Calculated properties

When TiNbSb [I4/mmm] is calculated with DFT (PBEsol), the lowest zone-centre optic mode frequency (negative when imaginary) is 93.60 1/cm.

We ran GLLB-SC on Ga5Al3Se5S3 [P3m1] (at 4.5 GPa) (remark: doubtful) and found that its electron band mass is 0.56 m_0.

When C₁₆H₄Br₄N₄ [P-1] (biaxial ε∥ = +3.6%, (100) plane) is calculated with r²SCAN+D4, the mean atomic volume is 14.1 Å3/atom.

We ran r2SCAN meta-GGA on Nb₂CaKO₆ [Cmmm] and found that its mean atomic volume is 12.7 Å3/atom.

We ran r2SCAN meta-GGA on IrCrHf₂ [P4/mmm] and found that its mean atomic volume is 17.0 Å3/atom.

We ran vdW-DF3-opt1 on Cu5RuAl6 [Cmmm] and found that its density of states N(E) averaged over approximately EF ± 0.4 eV is 0.255 states/eV per atom.

When ordered Si₀.₇₅Sn₀.₂₅ [Fm-3m] is calculated with r2SCAN meta-GGA, the computed bandgap is 0.00 eV.

We ran PET-MAD-S 1.6 (machine-learned potential) on SnMg₃Se₂Te₂ [R3m] (biaxial ε∥ = -1.2%, (11-20) plane) and found that its mean atomic volume is 24.7 Å3/atom.